DFT results

Formula	System	Theory	Remark	Result
H-covered Ge(111) with one adatom bound to each topmost Ge	etch step (*Ge)GeHCl2 + H2O(g) → *GeH + GeHCl2(OH)(g) (H2O breaking the last Ge-Ge back bond), in-plane cell area of 1.25 nm²	HSE06-D3(BJ)//r2SCAN+rVV10	r2SCAN+rVV10 missed its lab check on barriers	activation barrier relative to the adsorbed reactants 1.99 eV; barrier height relative to the separated reactants 1.75 eV; reverse barrier height measured from the adsorbed product state 1.38 eV
ZnF2 (110) surface	ligand transfer F* + CCl4 → Cl* + CFCl3, which hands Cl to a top Zn atom (originally bonded to 5 F), cell area 1.65 nm²	RPBE//r2SCAN+rVV10	r2SCAN+rVV10 missed its lab check on barriers; the saddle may be that of another motion	activation barrier relative to the adsorbed state 0.83 eV; TS energy relative to separated reactants 1.22 eV; E_a,rev (from the adsorbed products) 1.19 eV; overall barrier height with desorption, max(E_j − E_i) for state j after state i 1.22 eV
2×1-reconstructed Si0.5Ge0.5(100) surface, one H per dimer atom	etch step (*Ge)SiF3 + HF(g) + H2O(g) → *GeH + H2O(g) + SiF4(g) (HF breaking the last Si-Ge back bond, with H2O as the proton's relay; once the site has reacted with 2 HF), site with one Si atom initially bonded to three F (1.58, 1.59, 1.59 Å) and one Ge (2.37 Å), 1.22 nm² surface cell	r2SCAN+rVV10	this method missed its lab check on barriers; a lower path may exist; one random arrangement of the alloy	activation barrier relative to the adsorbed state 1.04 eV; TS energy relative to separated reactants 0.17 eV; E_a,rev (from the adsorbed products) 2.08 eV
silanol-terminated SiO2(101) in the α-cristobalite structure, α_OH = 4.9 OH/nm² (single silanols only)	reaction O-WCl4* + NH3 → O-WCl3(NH2)* + HCl (co-reactant's ligand exchange; following O-H* + WCl5 → O-WCl4* + HCl; the grafted W is bonded to one O and one OH of the surface), surface supercell of 1.63 nm²	HSE06-D3(BJ)//r2SCAN+rVV10	r2SCAN+rVV10 missed its lab check on barriers; a lower path may exist; the saddle may be that of another motion	activation barrier relative to the adsorbed state 1.55 eV; transition state energy with respect to the isolated reactants -0.19 eV; activation energy of the reverse reaction starting from the adsorbed products 0.31 eV; overall kinetic barrier for reaction and desorption (largest cumulative climb between any state and a later one) 1.77 eV
bare InP(110)	etch step CH2F2(g) → CH2F (on 1 P) + F (on 1 In) (CH2F2 breaking its C-F bond), 1.47 nm² cell	r2SCAN+rVV10	not checked against measurements	activation barrier relative to the adsorbed state 0.86 eV; TS energy relative to separated reactants 0.45 eV; backward reaction barrier 1.55 eV; effective barrier, defined as the largest rise from any state to a later state 0.86 eV
a-CaMgSi2O6	reaction Si-O + NH3 → Si-NH2 + H-O of one molecule with one Si-O bond, scission of one typical 1.68 Å bond, first shell of attacked Si: 4 O, of departing O: 2 Si + 1 Mg, O-centered angles involving this bond 96° and 126°	r2SCAN on r2SCAN+rVV10 geometries	barely checked against measurements; a learned potential made the glass; other bonds change too; probably about 0.2 eV too low, to judge by coupled cluster on molecules; the search is unsure in glasses with a metal; includes the molecule's move from another atom, where it may react more easily	activation energy relative to the molecule's lowest-energy state next to the bond 0.98 eV
β-ZrF4 (100) facet	ligand transfer F* + CH3COOH → CH3COO* + HF, which hands CH3COO to a top Zr atom (originally bonded to 6 F), cell area 1.54 nm²	rev-vdW-DF2//r2SCAN+rVV10	r2SCAN+rVV10 missed its lab check on barriers; a lower path may exist	activation barrier relative to the adsorbed state 1.22 eV; TS energy relative to separated reactants -0.26 eV; E_a,rev (from the adsorbed products) 0.24 eV
bare wurtzite ZnO(10-10)	ligand transfer O* + SOBr2 → O-SOBr* + Br*, which hands Br to a top Zn atom (originally bonded to 3 O), 1.34 nm² cell	rev-vdW-DF2//r2SCAN+rVV10	not checked against measurements; a higher saddle may lie on the way; a lower path may exist; other bonds change too; the saddle covers only a later part of the step	E_TS − E_IS 0.05 eV; TS energy relative to separated reactants -2.69 eV